Computed values

[GGA-PBEsol] TaWN2 (Pmm2), oxygen atom occupying a nitrogen lattice site (ON) (site 2 of 6), dopant: O, 8.33%: mean density of states in a window of roughly ±0.4 eV centred on E_F = 0.411 states/eV per atom
[MS2] shandite-type Ni3Pb2Se2, gallium atom occupying a lead lattice site (GaPb) (8-fold site), dopant: Ga, 25% (remark: doubtful): mean density of states in a window of roughly ±0.4 eV centred on E_F = 0.431 states/eV per atom, spin polarization ratio near the Fermi energy = -32.98 %, net magnetic moment of the simulation cell (spin only) = 1.981 μB, largest atomic spin magnetic moment = 0.457 μB
[r²SCAN] MnFe2Co (P4mm): mean density of states in a window of roughly ±0.4 eV centred on E_F = 0.645 states/eV per atom, spin polarization ratio near the Fermi energy = -48.31 %, largest atomic spin magnetic moment = 3.398 μB
[GGA-PBE] Ta3Nb2VN6 (P321): mean density of states in a window of roughly ±0.4 eV centred on E_F = 0.162 states/eV per atom